According to r²SCAN, Sr2Sn (space group Fm-3m) (remark: without LO-TO splitting) has a maximum zone-center phonon frequency (no LO-TO splitting) of 113 cm^-1. At the r²SCAN level, In2S2Se (space group Immm) (in the Sc2S2Se lattice) (remark: without LO-TO splitting) shows a maximum zone-center phonon frequency (no LO-TO splitting) of 382 cm^-1. According to MACE-MPA-0 (machine-learned potential), KAgZn3O4 (space group Cm) (biaxially strained by +2.4% in the (010) plane) (remark: without LO-TO splitting) has a maximum zone-center phonon frequency (no LO-TO splitting) of 504 cm^-1. According to GGA-PBEsol, NiAs-type NiTe (space group P63/mmc) (remark: without LO-TO splitting) has a maximum zone-center phonon frequency (no LO-TO splitting) of 214 cm^-1. According to r²SCAN, ordered CaTe0.25Se0.75 (space group R-3m) (remark: without LO-TO splitting) has a maximum zone-center phonon frequency (no LO-TO splitting) of 252 cm^-1. According to r²SCAN, Ge4AsP3 (space group I4mm) (at 6 GPa) (remark: without LO-TO splitting) has a maximum zone-center phonon frequency (no LO-TO splitting) of 352 cm^-1. According to PET-MAD-S 1.6 (machine-learned potential), ordered Ga0.5Al0.5BSb2 (space group Cm) (remark: without LO-TO splitting) has a maximum zone-center phonon frequency (no LO-TO splitting) of 552 cm^-1. At the r²SCAN level, Al6P4AsSb (space group P3m1) (remark: without LO-TO splitting) shows a maximum zone-center phonon frequency (no LO-TO splitting) of 464 cm^-1. According to HSEsol, Y3AlC (space group Pm-3m) (remark: doubtful: differences from other cells or methods may come from unequal k-meshes, smearings or other settings; without LO-TO splitting) has a maximum zone-center phonon frequency (no LO-TO splitting) of 350 cm^-1. According to HISS, TiTaWAl (space group Pmmm) (remark: without LO-TO splitting) has a maximum zone-center phonon frequency (no LO-TO splitting) of 363 cm^-1. At the PET-OMAD-S (machine-learned potential) level, Ta3TiC2 (space group Pm) (remark: without LO-TO splitting) shows a maximum zone-center phonon frequency (no LO-TO splitting) of 704 cm^-1. According to r2SCAN+D4, SrCu2O2 (space group I4_1/amd) (-2% strain applied along the [001] axis) (remark: without LO-TO splitting) has a maximum zone-center phonon frequency (no LO-TO splitting) of 631 cm^-1. According to r²SCAN, TaVWRu (space group P4mm) (remark: without LO-TO splitting) has a maximum zone-center phonon frequency (no LO-TO splitting) of 308 cm^-1. According to r²SCAN, Zn5Pb (space group R32) (remark: without LO-TO splitting) has a maximum zone-center phonon frequency (no LO-TO splitting) of 188 cm^-1. According to GGA-PBEsol, TiW4 (space group R-3m) (in the TiTa4 lattice) (remark: without LO-TO splitting) has a maximum zone-center phonon frequency (no LO-TO splitting) of 240 cm^-1. At the MACE-MPA-0 (machine-learned potential) level, TaTiGe2Si2 (space group C2/m) (remark: without LO-TO splitting) shows a maximum zone-center phonon frequency (no LO-TO splitting) of 269 cm^-1.